With DFT (r2SCAN), we obtain for MgCo2 [P63/mmc] a nearest neighbours (Co–Co) of 2.35 Å and a nearest neighbours (Mg–Co) of 2.81 Å. With r2SCAN+rVV10, we obtain for SrZrSb2 [R3m] a nearest neighbours (Zr–Sb) of 2.93 Å and a nearest neighbours (Sr–Sb) of 3.28 Å. With DFT (r2SCAN), we obtain for ZrPd6Zn [P4/mmm] a nearest neighbours (Pd–Zn) of 2.75 Å, a nearest neighbours (Pd–Pd) of 2.77 Å and a nearest neighbours (Zr–Pd) of 2.80 Å. With DFT (r2SCAN), we obtain for Sn2La5C2 [#55] a nearest neighbours (C–C) of 1.36 Å, a nearest neighbours (La–C) of 2.42 Å and a nearest neighbours (La–Sn) of 3.25 Å.